Task: estimate the r2SCAN result for neutral Cu on the Mg site in MgLa2Cu2 in P4/mbm, No. 127 (30-atom supercell, elemental reference states).
Answer: formation energy E_f 0.59 eV

Q: What does r2SCAN give for SnGeC5Si in I-4, No. 82?
A: The conduction-band effective mass is 2.13 m_0.

Q: What does r2SCAN give for FeCo4Ni2 in Cm, No. 8?
A: The net magnetization is 1.62 μB per atom.

Task: estimate the SevenNet-0 (machine-learned potential) result for Sc2AsS in R-3m, No. 166.
Answer: single-crystal elastic constant C44 37.87 GPa, Poisson's ratio (Hill) 0.318, longitudinal acoustic velocity (polycrystalline average) 5.311 km s⁻¹, polycrystalline shear wave velocity 2.744 km s⁻¹ and elastic Debye temperature θ_D 340.7 K

Task: estimate the LDA result for a (010)-oriented surface of anticotunnite magnesium silicide (thickness t = 8.3 Å) (remark: doubtful: it includes the strain energy of another functional's geometry).
Answer: E_surf 0.94 J m-2

Task: estimate the PBEsol result for Co2AgAl4 in R-3m.
Answer: mean atomic volume 13.8 Å3/atom

Q: What does LDA give for Te-site Sb in ordered GeS0.5Se0.25Te0.25 in Cc, No. 9 (1 out of 4) (remark: doubtful: it includes the strain energy of another functional's geometry)?
A: The ΔE_sub is 0.74 eV.

Q: What does PBEsol give for a neutral vacant Mn site in MnFeSi2 in P21, No. 4 (32-atom supercell, elemental reference states)?
A: The formation energy E_f is 1.53 eV.

Q: What does r2SCAN give for a (100) slab of SrIr2Si2 (about 8 Å thick, orientation given in the ordered crystal's axes, with nickel in place of the outermost iridium)?
A: The vacuum work function is 3.80 eV.

Task: estimate the MACE-MPA-0 (machine-learned potential) result for Re-site Ta in Nb2WReSe8 in Pmm2, No. 25 (1 out of 4) (remark: doubtful: it includes the strain energy of another functional's geometry).
Answer: ΔE_sub -2.40 eV

Q: What does SOGGA give for Al-site Pb (8-fold site) in HfNi4Al3 in R-3m, No. 166 (1 out of 12)?
A: The ΔE_sub is 2.44 eV.

Task: estimate the PET-OMat-S (machine-learned potential) result for the (001) surface of Sc5GeS4 in I4/m (10.4 Å film).
Answer: E_surf 0.49 J m-2

Q: What does PBEsol+DMFT give for a (110) slab of MnFe2Ge (slab thickness of about 8 Å)?
A: The largest long-lived d-shell local moment in the paramagnetic state is 3.008 Bohr magnetons and the largest instantaneous d-electron local moment is 3.299 Bohr magnetons.

Task: estimate the r2SCAN result for MgCdZn6Se8 in P-4m2.
Answer: a-axis lattice constant 8.143 angstrom and lattice parameter c 5.758 angstrom

Q: What does vdW-DF2 give for the (11-20) surface of Nb2Ru in P-3m1 (6.7 Å film) (remark: doubtful)?
A: The electronic DOS in a window of about ±0.2 eV centered on the Fermi energy is 0.970 states/eV per atom.

Task: estimate the r2SCAN result for Ge-site Sn in Rh3Ge2 in P-3m1, No. 164 (1 out of 12) (remark: doubtful).
Answer: electronic DOS in a window of about ±0.4 eV centered on the Fermi energy 0.305 states/eV per atom

Q: What does r2SCAN give for neutral C at an interstitial site in RuNi4 in I4/m, No. 87 (Ru-rich environment, 30 atoms per supercell)?
A: The formation energy E_f is 0.74 eV.

Q: What does r2SCAN give for the (100) surface of Zn3SSe2 in I-4m2 (7.8 Å film)?
A: The VBM depth below vacuum is 6.03 eV.

Task: estimate the PBEsol result for a (100)-oriented surface of CdZn2O3 in I-4m2, No. 119 (thickness t = 9.9 Å).
Answer: E_surf 0.93 J m-2

Q: What does PBEsol give for LaTaN2O in Fmmm?
A: The conduction-band effective mass is 0.34 m_0.

Task: estimate the PBEsol result for ordered CdSiSb1.5As0.5 in C2, No. 5.
Answer: theoretical bandgap energy 0.19 eV

Q: What does PET-OMAD-S (machine-learned potential) give for a neutral Sc vacancy (site 2 of 2) in Sc3ZrPd12 in P4/mmm (32-atom cell, from the pure elements)?
A: The formation energy E_f is 4.91 eV.

Task: estimate the vdW-DF3-opt2 result for a (100) film of Hf2Si (about 10 Å thick, with Zr for the outermost Hf).
Answer: vacuum work function 3.19 eV

Q: What does MACE-MPA-0 (machine-learned potential) give for CaCo2SiP in I4mm?
A: The ΔE_f is -0.76 eV atom⁻¹.